Calculated properties

With GGA-PBEsol, we obtain for a single Rh adatom at a close-packed step of Nb(110) (remark: the same calculation in r2SCAN+rVV10 missed its lab check on barriers) a hop barrier on the terrace at the top of the step of 0.469 eV, an activation energy for adatom hopping along the foot of the step of 0.482 eV, an E_a for step descent by hopping (initial state at the upper step edge) of 1.347 eV, a ΔE_ES for the hopping mechanism, E_TS(descent) − E_TS(terrace) of 0.948 eV, a step-descent barrier by exchange, from the upper step edge of 0.538 eV and a Schwoebel barrier for exchange at the step edge (descent saddle less terrace saddle) of 0.139 eV.
Calculations on a single Mn adatom at a triangular-microfacet step edge (B step) on the (0001) face of Re with r²SCAN+rVV10 (remark: this method missed its lab check on barriers) yield a hop barrier on the terrace at the top of the step of 0.107 eV, an activation energy for adatom hopping along the foot of the step of 0.215 eV, an E_a for step descent by hopping (initial state at the upper step edge) of 0.429 eV and a ΔE_ES for the hopping mechanism, E_TS(descent) − E_TS(terrace) of 0.550 eV.